An O atom (bonded to 2 In and 1 Ga; 3.19 Å from the defect) at an O vacancy holding one H (charge +1; as H on metal; the missing O was bonded to 1 In, 1 Ga and 1 Zn; nearest metals Ga at 1.9 Å, Zn at 2.2 Å, Zn at 2.7 Å, In at 3.0 Å and Ga at 3.7 Å) in amorphous In-Ga-Zn oxide (In:Ga:Zn = 2:1:2) was studied in HSE06 on r²SCAN geometries (remark: such values missed their lab check; a learned potential made the glass), where its quadrupole coupling C_Q of ¹⁷O equals 6.00 MHz.
Within r²SCAN, an O atom (bonded to 2 In and 2 Ga; 2.87 Å from the defect) at interstitial H (charge -1; as a hydroxyl; nearest metals Zn at 2.2 Å, In at 2.4 Å, In at 2.6 Å, In at 2.8 Å and Ga at 3.3 Å) in amorphous In-Ga-Zn oxide (In:Ga:Zn = 2:3:1) (remark: not checked against measurements; a learned potential made the glass; metals trap two of the electrons, and in HSE06 such forms are almost never as stable as charge +1; without the cell's charged background, about 0.2 eV higher per unit of positive charge; with the core hole its sign may differ) is found to have an initial-state O 1s binding-energy shift (relative to its element's mean in the defect-free film) of 0.11 eV and an initial-state O 1s binding-energy shift (relative to the same atom without the defect) of -0.10 eV.
Vanadium atoms randomly occupying nickel lattice sites in NiSi (Pnma) (defect concentration 3.1 per 100 sites overall, 6% on the Ni sublattice, FM starting configuration, frozen lattice, orientationally averaged, 1/ρ = 1/ρ_↑ + 1/ρ_↓) was studied in LDA + Kubo-Greenwood on PBEsol geometries (remark: spin mixing could raise it), where its residual resistivity equals 93.4 μΩ cm and its residual resistivity per defect concentration equals 30 μΩ cm per % of sites.
A Hᵢ-Y_Ca pair in fluorite CaF₂ (charge 0, atom: Ca with 8 F at 2.34 to 2.40 Å, 2.7 Å from the defect) was studied in r²SCAN ΔSCF (remark: such values missed their lab check, which had only other elements), where its core-level Ca 2p binding-energy shift (relative to the perfect crystal) equals -0.15 eV, its initial-state part of the Ca 2p shift (relative to the perfect crystal) equals 0.15 eV and its final-state (screening) part of the Ca 2p shift (relative to the perfect crystal) equals -0.30 eV.
The band of the Mo-Cl stretch of Cl bonded to Mo (mixed with the skeletal bend at Mo bonded to Cl and three O; one mode per cell) at the reacting site after the step O-H* + MoO2Cl2 → O-MoO2Cl* + HCl on hydroxylated (111) facet of bixbyite-structured Y₂O₃ with 3.1 bridged OH groups/nm² (cell covering 1.9 square nanometres) was studied in PBEsol (remark: such values missed their lab check in r2SCAN+rVV10; the product may have lower forms), where its harmonic wavenumber equals 445 cm-1.
Within HSE06, Li on Al's site next to Li on Al's site in wurtzite AlN (P63mc) (charge -1, spin 1/2, about C1 symmetry, nucleus: Al with 4 N at 1.86 to 1.95 Å, 1.95 Å from the atom with the most spin) (remark: the ground state is unsure; the isotropic part lacks core polarization) is found to have a principal ²⁷Al hyperfine value (smallest in size) of -5.12 MHz, a principal ²⁷Al hyperfine value (middle in size) of -9.73 MHz and a principal ²⁷Al hyperfine value (largest in size) of -10.9 MHz.
Within HSE06 on r²SCAN geometries, heavily doped Si (Fd-3m) with Zn substituting for 1.56% of the host atoms (7.7×10²⁰ cm⁻³) (periodic neutral impurities, r2SCAN lattice of the undoped host, spin-orbit coupling neglected) (remark: not checked against measurements; its carriers are neither clearly free nor bound; the valence band edge is ill-defined) is found to have a shift on doping of the lowest level into which the valence band edge splits (minority spin) of -0.422 eV, a spectral weight of the lowest level into which the valence band edge splits (minority spin) of 36 %, a shift on doping of the second-lowest level into which the valence band edge splits (minority spin) of 0.546 eV and a spectral weight of the second-lowest level into which the valence band edge splits (minority spin) of 62 %.
the cleavage of the Ge–Si bond by aqueous F⁻ in the Ge(OH)₂F-SiH₃ cluster model of SiGe (3 added explicit waters, c(etchant) = 1 mol/L, along the associative path) was studied in LC-ωPBE-D3(BJ)/SMD//B3LYP-D4 (remark: this method missed its lab check), where its Gibbs energy of the first transition state relative to the separated reactants (Ge-F forms, 25 °C) equals 17.1 kJ/mol.
A V_O-Si_Hf pair in HfZrO₄ (Pc) (polar orthorhombic phase, Hf and Zr in alternate (001) planes, charge -1, spin 1/2, on the O site with 2 Hf and 1 Zr at a mean 2.11 Å, about C1 symmetry, nucleus: O with 1 Si at 1.72 Å and 2 Zr at 2.09 to 2.22 Å, 1.72 Å from the atom with the most spin) was studied in HSE06, where its isotropic ¹⁷O hyperfine coupling a equals -6.60 MHz, its axial ¹⁷O hyperfine coupling b (A∥ = a + 2b) equals -4.13 MHz, its quadrupole coupling eQVzz/h of ¹⁷O equals -3.46 MHz, its field-gradient asymmetry η equals 0.77, its net spin on the atom (in its Voronoi cell) equals 0.043 electrons and its net s spin on the atom (in its PAW sphere) equals 0.001 electrons.
Within r²SCAN+rVV10, a bilayer of H-MoSTe (Te-Mo-S from the bottom) on H-MoSTe (S-Mo-Te from the bottom) midway between AbA BcB and AbA CaC stacking (stacking listed bottom to top, anions in uppercase) (remark: not checked against measurements) is found to have an energy relative to AbA BcB stacking of 12.48 meV per unit cell and an interlayer spacing between the facing atomic planes of 3.831 Å.
Within rev-vdW-DF2, subsurface interstitial S under the Al-terminated γ-TiAl(110) surface (indices of the four-atom cell, 1.5 S atoms/nm², most stable site up to 2.15 Å deep) (remark: metastable, as a structure with a displaced host atom lies lower) is found to have a vibrational frequency of S in the fixed host (lowest of three modes) of 307 cm⁻¹, a vibrational frequency of S in the fixed host (middle of three modes) of 387 cm⁻¹ and a vibrational frequency of S in the fixed host (highest of three modes) of 429 cm⁻¹.
an extra Sn atom in silicon-rich hydrogenated amorphous silicon nitride (SiN:H) with 13% H (mean over cells' lowest sites) was studied in PBEsol on r²SCAN geometries (remark: not checked against measurements; the glass is a bond-switching model; charge or spin leaves the guest in some cells; a charge between them is left out, as it didn't stay on the guest; inside a band), where its transition level above valence band (+4/+2) equals -0.74 eV.